Calculated properties

methylated amorphous SiO₂ with 2.8 Si-CH₃/nm² and 1.4 OH/nm² (model of SiOCH), reaction C2F3O2* + H2 → CF3COOH + H* at a full inhibitor layer of CF3COOH (bound by CF3COOH + OH* → C2O2F3* + H2O; 0.7 per nm²), 1.45 nm² slab cell, gas phase at 10 Pa / transition-state theory on ωB97M-V//r2SCAN+rVV10 (remark: r2SCAN+rVV10 missed its lab check on layers' densities and losses; one patch of a glass that a learned potential made; the slab may have a lower form) / log10 of net reaction events per site per second at 150 °C, disregarding competing reactions: -21.7 / log10 of net reaction events per site per second at 250 °C, disregarding competing reactions: -17.2 / log10 of net reaction events per site per second at 350 °C, disregarding competing reactions: -14.1 / log10 of net reaction events per site per second at 450 °C, disregarding competing reactions: -11.9